DFT results

1. reaction Ni(Me-amd)2* + H* → Ni(Me-amd)* + HMe-amd* on Ni/Si-terminated NiSi(010) (axes b < a < c), HMe-amd: N,N'-dimethylacetamidine, Me-amd: N,N'-dimethylacetamidinate: optB88-vdW//rev-vdW-DF2 (remark: this method puts whole depositions too far uphill; the surface itself rearranges) reaction energy with each species adsorbed separately -0.80 eV
2. CCCC(C)O* → CCCCC* + O* step on the (101) face of Al/Cu-terminated θ-CuAl2: rev-vdW-DF2 (remark: not checked against measurements; the surface itself rearranges) reaction energy with each species adsorbed separately -0.94 eV
3. dissociation of adsorbed N2O into adsorbed NO and N on CH2CHCH2-precovered Ru(0001) (2.9 CH2CHCH2 per nm²), surface cell area 1.02 nm²: RPBE//rev-vdW-DF2 (remark: not checked against measurements) reaction energy with each species adsorbed separately -1.94 eV
4. CH3OH* decomposition into CH3* and OH* on the Rh(111) surface carrying 1.3 acac groups per nm², 1.57 nm² cell, acac: acetylacetonate: r2SCAN+rVV10//rev-vdW-DF2 (remark: not checked against measurements; the slab's lower magnetic state isn't used) reaction energy with each species adsorbed separately -0.25 eV
5. reaction NH3* + Br* → NH2* + HBr* on Al-terminated D023-ZrAl3(110): RPBE//rev-vdW-DF2 (remark: not checked against measurements) reaction energy with each species adsorbed separately 1.09 eV
6. reaction Ir(hfac)(CO)* → Ir(hfac)* + CO* on Ir(100), hfac: hexafluoroacetylacetonate: rev-vdW-DF2 (remark: this method puts whole depositions too far uphill; a bond is so stretched that an adsorbate may be little more than its pieces) reaction energy with each species adsorbed separately 0.02 eV
7. reaction cyclo[C(CH)CHCHCHCH]* → cyclo[CCHCHCHCH]* + CH* on Si-terminated HfSi(210) (axes b < c < a): optB88-vdW//rev-vdW-DF2 (remark: not checked against measurements) reaction energy with each species adsorbed separately -0.29 eV
8. CHCHCC* fragmentation step giving CHCC* + CH* on a Ti5Si3(0001) slab with an Si/Ti mixed termination: RPBE//rev-vdW-DF2 (remark: not checked against measurements; the program warned about an electronic state) reaction energy with each species adsorbed separately -0.55 eV